Computed values

compound, symmetry, method, remark, result
Ag₃Sn₂Si₃P₆, I4̄3m, r2SCAN, signs depend on the cell's orientation, piezoelectric constant e14 0.06 C/m²
CrZrNbO₆ (chromium zirconium niobium oxide), P4₂nm, r2SCAN+U and HSE06, signs depend on the cell's orientation, piezoelectric constant e15 -0.40 C/m²; piezoelectric constant e31 -0.55 C/m²; piezoelectric constant e33 -0.42 C/m²
Na₄MgSi₂Se₆, C2, r2SCAN, signs depend on the cell's orientation, piezoelectric constant e14 0.00 C/m²; piezoelectric constant e16 0.06 C/m²; piezoelectric constant e21 -0.02 C/m²; piezoelectric constant e22 0.03 C/m²; piezoelectric constant e23 -0.04 C/m²; piezoelectric constant e25 -0.02 C/m²
Zn₂Sn₃O₈ (zinc tin oxide), P6₃mc, r2SCAN, signs depend on the cell's orientation, piezoelectric constant e15 -0.15 C/m²; piezoelectric constant e31 -0.19 C/m²; piezoelectric constant e33 -0.17 C/m²
chalcopyrite lithium indium telluride, -, r2SCAN+rVV10 and r2SCAN, signs depend on the cell's orientation, piezoelectric constant e14 0.06 C/m²; piezoelectric constant e36 0.07 C/m²
RbCu2TaSe4, Ama2, r2SCAN+rVV10 and r2SCAN, signs depend on the cell's orientation, piezoelectric constant e15 0.18 C/m²; piezoelectric constant e24 0.02 C/m²; piezoelectric constant e31 0.04 C/m²; piezoelectric constant e32 0.00 C/m²; piezoelectric constant e33 0.08 C/m²
BaCu₂HfS₄ (barium copper hafnium sulfide), I222, r2SCAN, signs depend on the cell's orientation, piezoelectric constant e14 0.30 C/m²; piezoelectric constant e25 -0.46 C/m²; piezoelectric constant e36 -0.09 C/m²
Zn₂MnSe₃ (zinc manganese selenide), Cc, r2SCAN and PBEsol+U, signs depend on the cell's orientation, piezoelectric constant e11 -0.03 C/m²; piezoelectric constant e12 0.04 C/m²; piezoelectric constant e13 -0.01 C/m²; piezoelectric constant e15 -0.01 C/m²; piezoelectric constant e24 0.00 C/m²; piezoelectric constant e26 0.03 C/m²
CaFeOS, P6₃mc, r2SCAN and HSE06, signs depend on the cell's orientation, piezoelectric constant e15 0.65 C/m²; piezoelectric constant e31 0.37 C/m²; piezoelectric constant e33 -0.41 C/m²
AgMg₂InSe₄ (silver magnesium indium selenide), I4̄2m, r2SCAN+rVV10 and r2SCAN, signs depend on the cell's orientation, piezoelectric constant e14 -0.22 C/m²; piezoelectric constant e36 -0.23 C/m²
CuB2O4, I-42d, r2SCAN and HSE06, signs depend on the cell's orientation, piezoelectric constant e14 0.15 C/m²; piezoelectric constant e36 0.13 C/m²
Pb₃TiO₅ (lead titanium oxide), P2₁, r2SCAN, signs depend on the cell's orientation, piezoelectric constant e34 -0.33 C/m²; piezoelectric constant e36 0.03 C/m²
KSmGeSe₄, P2₁, r2SCAN+rVV10 and r2SCAN, signs depend on the cell's orientation, piezoelectric constant e34 -0.03 C/m²; piezoelectric constant e36 0.02 C/m²
MnPtSbO₆, Pc, r2SCAN+U and HSE06, signs depend on the cell's orientation, piezoelectric constant e11 -0.13 C/m²; piezoelectric constant e12 -0.09 C/m²; piezoelectric constant e13 0.12 C/m²; piezoelectric constant e15 0.08 C/m²; piezoelectric constant e24 0.08 C/m²; piezoelectric constant e26 0.05 C/m²
SrCaTi₂Ge₂O₁₀, P2₁, r2SCAN, signs depend on the cell's orientation, piezoelectric constant e14 0.41 C/m²; piezoelectric constant e16 -0.23 C/m²; piezoelectric constant e21 -0.05 C/m²; piezoelectric constant e22 0.04 C/m²; piezoelectric constant e23 -0.12 C/m²; piezoelectric constant e25 0.02 C/m²
half-Heusler lithium zinc arsenide, F4̄3m, r2SCAN, signs depend on the cell's orientation, piezoelectric constant e14 0.68 C/m²
NiP₂Se₆, C2, r2SCAN+rVV10 and r2SCAN, signs depend on the cell's orientation, piezoelectric constant e34 -0.01 C/m²; piezoelectric constant e36 0.05 C/m²
Ba₃La₄O₉ (barium lanthanum oxide), R3, r2SCAN, signs depend on the cell's orientation, piezoelectric constant e11 0.17 C/m²; piezoelectric constant e14 0.13 C/m²; piezoelectric constant e15 -0.20 C/m²; piezoelectric constant e22 0.01 C/m²; piezoelectric constant e31 0.04 C/m²; piezoelectric constant e33 -0.97 C/m²
GaAlSe₃ (gallium aluminum selenide), Cc, r2SCAN+rVV10 and r2SCAN, signs depend on the cell's orientation, piezoelectric constant e31 0.01 C/m²; piezoelectric constant e32 0.00 C/m²; piezoelectric constant e33 0.03 C/m²; piezoelectric constant e35 0.00 C/m²
CdZnO2, P-4m2, r2SCAN, signs depend on the cell's orientation, piezoelectric constant e15 -1.04 C/m²; piezoelectric constant e31 -0.76 C/m²
CoAlCr₄S₈ (cobalt aluminum chromium sulfide), F4̄3m, r2SCAN and HSE06, signs depend on the cell's orientation, piezoelectric constant e14 -0.18 C/m²
SrCa(O2)2, C2, r2SCAN, signs depend on the cell's orientation, piezoelectric constant e34 -0.01 C/m²; piezoelectric constant e36 -0.03 C/m²
Al₂TeS₂, I4₁md, r2SCAN+rVV10 and r2SCAN, signs depend on the cell's orientation, piezoelectric constant e15 -0.11 C/m²; piezoelectric constant e31 -0.14 C/m²; piezoelectric constant e33 0.12 C/m²
monoclinic gallium(III) sulfide, Cc, r2SCAN, signs depend on the cell's orientation, piezoelectric constant e11 -0.19 C/m²; piezoelectric constant e12 0.13 C/m²; piezoelectric constant e13 0.07 C/m²; piezoelectric constant e15 -0.08 C/m²; piezoelectric constant e24 0.05 C/m²; piezoelectric constant e26 0.07 C/m²
W₃MoSe₈ (tungsten molybdenum selenide), P6̄m2, r2SCAN+rVV10 and r2SCAN, signs depend on the cell's orientation, piezoelectric constant e22 -0.04 C/m²
Cu₃VTe₃Se, R3m, r2SCAN, signs depend on the cell's orientation, piezoelectric constant e15 0.11 C/m²; piezoelectric constant e22 0.09 C/m²; piezoelectric constant e31 0.05 C/m²; piezoelectric constant e33 -0.21 C/m²
zinc aluminum telluride (ZnAl₂Te₄), I4̄, r2SCAN+rVV10 and r2SCAN, signs depend on the cell's orientation, piezoelectric constant e14 0.06 C/m²; piezoelectric constant e15 0.02 C/m²; piezoelectric constant e31 0.01 C/m²; piezoelectric constant e36 0.08 C/m²
ZnCoFe₄O₈ (zinc cobalt iron oxide), F4̄3m, r2SCAN+U and HSE06, signs depend on the cell's orientation, piezoelectric constant e14 -0.02 C/m²
Sc2(SeO3)3·3H2O, R3c, r2SCAN, signs depend on the cell's orientation, piezoelectric constant e15 0.10 C/m²; piezoelectric constant e22 -0.18 C/m²; piezoelectric constant e31 0.22 C/m²; piezoelectric constant e33 0.71 C/m²
Ba₅(BO₃)₃Br, C222₁, r2SCAN, signs depend on the cell's orientation, piezoelectric constant e14 0.04 C/m²; piezoelectric constant e25 0.40 C/m²; piezoelectric constant e36 -0.14 C/m²
SnV₄S₈ (tin vanadium sulfide), F4̄3m, r2SCAN+U and PBEsol+U, signs depend on the cell's orientation, piezoelectric constant e14 0.05 C/m²; piezoelectric constant e16 0.05 C/m²; piezoelectric constant e21 0.12 C/m²; piezoelectric constant e22 -0.03 C/m²; piezoelectric constant e23 -0.05 C/m²; piezoelectric constant e25 0.06 C/m²
NiGaCrO₄ (nickel gallium chromium oxide), P4₁22, r2SCAN+U and HSE06, signs depend on the cell's orientation, piezoelectric constant e14 0.01 C/m²